Simulation summary

Compound  System  Theory  Remark  Adsorption energy (negative if bound) [eV]
CO2/Si(110):H, with each top-layer Si bonded to a single H  adsorbed without dissociation, 0.80/nm²  ωB97M-V//r²SCAN+rVV10  not checked against measurements  -0.16
H2S adsorbed on α-cristobalite SiO2(101) with 4.9 F per nm²  coverage 0.61 per nm², intact  RPA+rSE@PBEsol//r²SCAN+rVV10  not checked against measurements  -0.22
2,2,6,6-tetramethyl-3,5-heptanedione (enol) adsorbed on amorphous HfO2 with 6.7 OH per nm²  adsorbed without dissociation, 0.42/nm²  r²SCAN+rVV10  not checked against measurements; one small patch, and a learned potential made the glass  -1.68
AlCl3(ads) on surface-fluorinated α-phase Al2O3(0001) with 15.3 bridging F per 100 Å²  adsorbed without dissociation, 0.73/nm²  ωB97M-V//r²SCAN+rVV10  not checked against measurements; counts from the monomer, though the vapour can be largely dimers  -0.44